dimolybdenum nitride (I4<sub>1</sub>/amd, No. 141) was studied in PBE+U, where its spin moment at the Mo site equals 1.85 μ_B. GaMo4S8 (F-43m) was studied in LAK, where its spin moment at the Mo site equals 0.19 μ_B. dimolybdenum trisulfide (P2<sub>1</sub>/m, No. 11) was studied in hybrid DFT (HSE06), where its spin moment at the Mo site equals 0.12 μ_B. Within vdW-DF2, MoI2 (Cmce) is found to have a spin moment at the Mo site of 0.00 μ_B. red bronze KMo<sub>3</sub>O<sub>9</sub> (C2/m, No. 12) was studied in optB86b-vdW, where its spin moment at the Mo site equals 0.00 μ_B. monoclinic molybdenum dioxide (P2<sub>1</sub>/c, No. 14) was studied in RPBE, where its spin moment at the Mo site equals 0.00 μ_B. δ-MoN (P63mc) was studied in vdW-DF3-opt2, where its spin moment at the Mo site equals 0.00 μ_B. Mo<sub>5</sub>Ge<sub>3</sub> (P6<sub>3</sub>/mcm, No. 193) was studied in RPBE, where its spin moment at the Mo site equals 0.00 μ_B. Within HSE06+D3, molybdenum pentafluoride (C2/m, No. 12) (remark: D3 may have made this false) is found to have a spin moment at the Mo site of 0.48 μ_B. molybdenum oxydichloride (C2/m, No. 12) was studied in r2SCANh, where its spin moment at the Mo site equals 0.73 μ_B.